DFT results

Compound; Symmetry; System; Theory; Mean outward displacement of first-shell atoms from the defect site [angstrom]; Greatest distance moved by any host atom [angstrom]
Pd2AgS3; P-3m1; point defect V_Pd^0 (6-fold site), simulation box of 36 atoms; DFT-r2SCAN; 0.169; 0.172
MgVSiO5; Cc; point defect Vac_V^0, simulation box of 32 atoms; DFT-r2SCAN; 0.195; 0.714
BaNiSe2O8; R-3; point defect V_O^0 (4-fold site), simulation box of 36 atoms; DFT-HSE06; -0.242; 0.252
RbKMg2H6; P4/mmm; neutral K vacancy, 40-atom cell; DFT-r2SCAN; 0.072; 0.088
Ba2P7I; P21/m; point defect V_P^0 (site 5 of 5), simulation box of 40 atoms; DFT-r2SCAN; 0.314; 0.490
CaMg2PAs; P3m1; point defect P_As^0, simulation box of 45 atoms; DFT-r2SCAN; -0.032; 0.041
Mg3Zn5O8; R3m; neutral Zn vacancy (site 4 of 5), 48-atom cell; DFT-r2SCAN; 0.222; 0.240
Mg3Pb5S8; Amm2; point defect V_S^0 (site 2 of 6), simulation box of 32 atoms; DFT-r2SCAN; 0.103; 0.465
Hf4AuSnN2; P-6m2; neutral Hf-on-Au antisite, 32-atom cell; DFT-r2SCAN; 0.039; 0.112
In4Ga2PAs5; Pmm2; neutral In vacancy (site 3 of 4), 24-atom cell; DFT-r2SCAN; -0.181; 0.239
Mg3Cd3Zn2O8; Amm2; point defect Zn_Mg^0 (site 3 of 3), simulation box of 32 atoms; DFT-r2SCAN; 0.009; 0.112
Fe2CoPtB2; Fmm2; neutral Co-on-Pt antisite, 36-atom cell; DFT-PBEsol; -0.069; 0.132
Cr2Pd9Sb; P4/mmm; point defect V_Pd^0 (site 4 of 4), simulation box of 24 atoms; DFT-r2SCAN; -0.041; 0.182
Rb5AgSb2; R-3m; point defect V_Ag^0, simulation box of 32 atoms; DFT-r2SCAN; -0.126; 0.126
Cd4Zn2S5Te; P3m1; point defect Cd_Zn^0 (next to 4 S), simulation box of 36 atoms; DFT-r2SCAN; 0.156; 0.160
MnGeCl4; C2/m; point defect Ge_Mn^0, simulation box of 36 atoms; r2SCAN+rVV10; 0.113; 0.295